Calculated properties

compound  symmetry  case  theory  DOS near EF (about ±0.4 eV) [states/eV per atom]
Zr6CN3  R3  B substituting for N (site 1 of 3), 1 in 9  DFT-LDA  0.588